Computed values

r2SCAN+rVV10 predicts that Ag16PtSn7Te16Se8 (space group Pm, monoclinic) has a ρ of 6.19 g/cc, an E_hull (compound itself excluded from the hull) of 96 meV atom⁻¹ and an E_coh per atom of 3.10 eV atom⁻¹. r²SCAN gives RbAu2In5 (space group Immm, orthorhombic) a ρ of 8.35 g/cc, an E_hull (compound itself excluded from the hull) of 16 meV atom⁻¹ and a DOS(EF) of 0.30 per eV per atom. r²SCAN predicts that LaIr2Ga2 (space group P4/nmm, tetragonal) has a ρ of 11.63 g/cc, an E_hull (compound itself excluded from the hull) of -24 meV atom⁻¹, an E_coh per atom of 5.59 eV atom⁻¹ and a DOS(EF) of 0.41 per eV per atom. GGA-PBEsol gives ThRu2B2 (space group Fddd, orthorhombic) a ρ of 10.41 g/cc, an E_hull (compound itself excluded from the hull) of -1 meV atom⁻¹ and a DOS(EF) of 0.30 per eV per atom. r²SCAN predicts that Ca3Al2O6 (space group R-3m) has a ρ of 2.97 g/cc, an E_hull (compound itself excluded from the hull) of 93 meV atom⁻¹ and an E_coh per atom of 5.97 eV atom⁻¹. In experiments on Ca3Al2O6 (cubic, Pa-3), the density is 3.04 g/cm³ (298 K). r²SCAN predicts that CaLa3Pt2 (space group Pmc21, orthorhombic) has a ρ of 8.20 g/cc, an E_hull (compound itself excluded from the hull) of 27 meV atom⁻¹, an E_coh per atom of 5.08 eV atom⁻¹ and a DOS(EF) of 0.87 per eV per atom. r²SCAN gives lanthanum titanium oxynitride (space group I212121, orthorhombic) a ρ of 6.29 g/cc, an E_hull (compound itself excluded from the hull) of -4 meV atom⁻¹ and an E_coh per atom of 6.81 eV atom⁻¹. r²SCAN gives Er6Ag2In (space group Immm, orthorhombic) a ρ of 9.17 g/cc, an E_hull (compound itself excluded from the hull) of 40 meV atom⁻¹ and a DOS(EF) of 0.88 per eV per atom.